Calculated properties

An O atom (neighbours Zn at 1.88 Å (which has 4 O), Zn at 2.02 Å (4 O), Zn at 2.02 Å (4 O), In at 2.30 Å (4 O); 2.54 Å from the defect) at an O vacancy holding two H (charge 0; as two H on metals; the missing O was bonded to 2 In, 1 Ga and 1 Zn; nearest metals In at 2.1 Å, Zn at 2.2 Å, Ga at 2.3 Å, In at 2.6 Å and Zn at 3.0 Å) in amorphous InGaZnO4 (a-InGaZnO4) was studied in HSE06 on r2SCAN geometries (remark: such values missed their lab check; a learned potential made the glass), where its ¹⁷O quadrupole coupling constant (C_Q) equals 3.31 MHz and its asymmetry parameter of the nuclear quadrupole interaction equals 0.76.